DFT results

IrCu2 in P-3m1, (0001) surface, 6.3 Å film by PBEsol → density of states within about 0.2 eV of the Fermi energy 0.946 states/eV per atom
Ta5Co in Cmmm, (010) surface, 6.6 Å film by HSE06 → density of states within about 0.2 eV of the Fermi energy 0.730 states/eV per atom
CaScB4 in P6/mmm by PBEsol → density of states within about 0.2 eV of the Fermi energy 0.223 states/eV per atom, Voigt–Reuss–Hill shear modulus 152.2 GPa, Young's modulus E in the Hill approximation 346.3 GPa, single-crystal elastic constant C11 408.8 GPa, single-crystal elastic constant C12 44.33 GPa, single-crystal elastic constant C13 51.16 GPa
ZnRh₂Ba(112̄0) in R3̄m, t_film = 8.8 Å by r²SCAN+SOC → density of states within about 0.2 eV of the Fermi energy 0.903 states/eV per atom